Computed values

Task: estimate the PBEsol result for NaBeSb (#194).
Answer: direction-averaged optical dielectric constant 10.29 and polarization-averaged long-wavelength refractive index 3.207

Task: estimate the r2SCAN result for InGa₃Al₂P₄As₂ (#8).
Answer: direction-averaged optical dielectric constant 9.273 and polarization-averaged long-wavelength refractive index 3.045

Q: What does PBEsol+U give for ordered PbHf₀.₅Zr₀.₅O₃ (#44)?
A: The direction-averaged optical dielectric constant is 5.802 and the polarization-averaged long-wavelength refractive index is 2.409.

Task: estimate the PBEsol result for Cd₂HgSnS₄ (#25) (remark: doubtful).
Answer: direction-averaged optical dielectric constant 8.072 and polarization-averaged long-wavelength refractive index 2.841